DFT results

formation of SiH₃* and iPr-amd* from SiH₃N(C(CH₃)(NCH(CH₃)₂))(CH(CH₃)₂)* on the CoSi₂(110) surface terminated by Co and Si atoms, iPr-amd: N,N'-diisopropylacetamidinate
functional: harmonic transition-state theory on RPBE//rev-vdW-DF2
remark: the path may rise further; it probably has a faster way to split; only an estimate, as no saddle converged
300 °C reverse rate constant per site at unit coverages, log10(k/s⁻¹): -5.8
log₁₀ of the surface reaction probability per collision from the gas phase at 300 °C: -21.7

the reaction Ru(Me-amd)2(CO)2* → Ru(CH3NC(CH3)NCH2)(Me-amd)(CO)2* + H* on Ru(0001) precovered with 12.6 Si per nm², 1.59 nm² cell, Me-amd: N,N'-dimethylacetamidinate
functional: harmonic transition-state theory on r²SCAN+rVV10//rev-vdW-DF2
remark: the same calculation in rev-vdW-DF2 missed its lab check on clean surfaces' barriers; the surface itself rearranges; the layer rearranges into a higher form than its reference, and a lower one may exist; an adsorbed state may be short-lived; the layer has a lower arrangement that the search missed; the search may have missed a lower arrangement of the layer
300 °C reverse rate constant per site at unit coverages, log10(k/s⁻¹): -14.6

Si₂H₆* → SiH₃SiH₂* + H* reaction on dmap-precovered (1.9 dmap/nm²) NiSi(111) with Ni/Si termination, 1.54 nm² cell, dmap: 1-dimethylamino-2-propoxide
functional: harmonic transition-state theory on optB88-vdW//rev-vdW-DF2
remark: the same calculation in rev-vdW-DF2 missed its lab check on clean surfaces' barriers; the layer rearranges into a lower form than its reference; the layer has a lower arrangement that the search missed; the surface itself rearranges
300 °C reverse rate constant per site at unit coverages, log10(k/s⁻¹): 1.2

reaction Al(C2H5)(Cp)* → Al(C2H5)* + (Cp)* on Al-terminated Ni2Al3(10-11)
functional: harmonic transition-state theory on rev-vdW-DF2
remark: this method missed its lab check on barriers; the saddle has no imaginary mode on a rigid slab
300 °C reverse rate constant per site at unit coverages, log10(k/s⁻¹): 7.1